{"formula": "ICl7", "sg": "P1, #1", "xc": "rVV10", "mass per unit volume [g/cm3]": 2.67}
{"formula": "BaHg", "sg": "Pm-3m, #221", "xc": "r²SCAN", "mass per unit volume [g/cm3]": 7.77, "atomisation energy per atom [eV/atom]": 1.84, "DOS at E_F [per eV per atom]": 0.69}
{"formula": "UPdSn", "sg": "P63/mmc, #194", "xc": "r²SCAN", "mass per unit volume [g/cm3]": 12.26, "decomposition energy (negative if stable) [meV/atom]": -68, "atomisation energy per atom [eV/atom]": 4.83, "DOS at E_F [per eV per atom]": 0.46}
{"formula": "B2 RbI", "xc": "r²SCAN", "mass per unit volume [g/cm3]": 4.05, "decomposition energy (negative if stable) [meV/atom]": 27, "atomisation energy per atom [eV/atom]": 2.70, "observed": "RbI (Fm-3m): cohesive energy = 2.7 eV per atom; RbI (NaCl structure, Fm-3m): density = 3.564 g/cm³"}
{"formula": "KNiCl3", "sg": "I4/mcm", "xc": "r2SCAN+U+rVV10", "mass per unit volume [g/cm3]": 3.10, "decomposition energy (negative if stable) [meV/atom]": 33}
{"formula": "Li2CrH7", "sg": "I4/mmm", "xc": "r²SCAN", "mass per unit volume [g/cm3]": 1.79, "atomisation energy per atom [eV/atom]": 2.41}
{"formula": "BaNiF2", "sg": "Fm-3m, #225", "case": "spin polarization neglected", "xc": "PBE", "mass per unit volume [g/cm3]": 5.83, "atomisation energy per atom [eV/atom]": 3.89, "DOS at E_F [per eV per atom]": 2.18}
{"formula": "RbNaBe2F6", "sg": "P21", "xc": "PBEsol", "mass per unit volume [g/cm3]": 2.64}
{"formula": "Cs2CeCl6", "sg": "P-3m1, #164", "xc": "r²SCAN", "mass per unit volume [g/cm3]": 3.43, "decomposition energy (negative if stable) [meV/atom]": -93, "atomisation energy per atom [eV/atom]": 3.83}
{"formula": "KN3", "sg": "R-3m, #166", "xc": "PBEsol", "mass per unit volume [g/cm3]": 1.67, "observed": "KN3 (I4/mcm): density = 2.038 g/cm³"}
{"formula": "CsGaH4", "sg": "F-43m, #216", "xc": "r²SCAN", "mass per unit volume [g/cm3]": 2.79, "decomposition energy (negative if stable) [meV/atom]": 14, "atomisation energy per atom [eV/atom]": 2.41}
{"formula": "WSeF4", "sg": "I4mm, #107", "xc": "r2SCAN+D4", "mass per unit volume [g/cm3]": 4.76, "decomposition energy (negative if stable) [meV/atom]": 102}
{"formula": "Th6PdGe2", "sg": "I4/mcm", "xc": "r²SCAN", "mass per unit volume [g/cm3]": 11.08, "decomposition energy (negative if stable) [meV/atom]": 50, "atomisation energy per atom [eV/atom]": 5.82, "DOS at E_F [per eV per atom]": 1.19}
{"formula": "MnNi2Cu", "sg": "P4/mmm, #123", "xc": "r²SCAN", "mass per unit volume [g/cm3]": 8.56, "decomposition energy (negative if stable) [meV/atom]": 41, "atomisation energy per atom [eV/atom]": 4.24, "DOS at E_F [per eV per atom]": 0.72}
{"formula": "FeTa2VO8", "sg": "P2, #3", "xc": "r2SCAN+U", "mass per unit volume [g/cm3]": 7.55, "decomposition energy (negative if stable) [meV/atom]": 1}
{"formula": "Ag7Br9", "sg": "Imm2", "xc": "HSEsol", "mass per unit volume [g/cm3]": 5.87, "decomposition energy (negative if stable) [meV/atom]": 45}
{"formula": "Li2PbSiS4", "sg": "I-42m, #121", "xc": "r2SCAN+rVV10", "mass per unit volume [g/cm3]": 3.90, "decomposition energy (negative if stable) [meV/atom]": -17, "atomisation energy per atom [eV/atom]": 4.03}
{"formula": "PtTeSe", "sg": "P21, #4", "xc": "r2SCAN+D3", "mass per unit volume [g/cm3]": 8.82, "decomposition energy (negative if stable) [meV/atom]": 125}
{"formula": "SrBe2(PO4)2", "sg": "P-3, #147", "xc": "r²SCAN", "mass per unit volume [g/cm3]": 3.17, "decomposition energy (negative if stable) [meV/atom]": 11, "atomisation energy per atom [eV/atom]": 5.91, "observed": "SrBe2(PO4)2 (strontiohurlbutite, P21/c): density = 3.244 g/cm³ (calculated from X-ray cell, X-ray diffraction)"}
{"formula": "MnNi3C", "sg": "Pm-3m, #221", "xc": "r²SCAN", "mass per unit volume [g/cm3]": 7.55, "decomposition energy (negative if stable) [meV/atom]": 131, "atomisation energy per atom [eV/atom]": 4.99, "DOS at E_F [per eV per atom]": 1.04}
{"formula": "Sr2Fe2O5", "sg": "I4/mmm, #139", "xc": "r2SCAN+rVV10", "mass per unit volume [g/cm3]": 5.10, "atomisation energy per atom [eV/atom]": 5.34}
{"formula": "Be9B2C2", "sg": "P4/mmm", "xc": "r2SCAN+rVV10", "mass per unit volume [g/cm3]": 2.29, "decomposition energy (negative if stable) [meV/atom]": 168, "atomisation energy per atom [eV/atom]": 4.84, "DOS at E_F [per eV per atom]": 0.05}
{"formula": "RbHg2", "sg": "Imma, #74", "xc": "r²SCAN", "mass per unit volume [g/cm3]": 7.75, "atomisation energy per atom [eV/atom]": 0.85, "DOS at E_F [per eV per atom]": 0.54, "observed": "density = 8.06 g/cm³ (KHg2 type)"}
{"formula": "double perovskite Ba2DyNbO6", "xc": "r2SCANh", "mass per unit volume [g/cm3]": 6.91, "decomposition energy (negative if stable) [meV/atom]": -68, "observed": "density = 6.89 g/cm³"}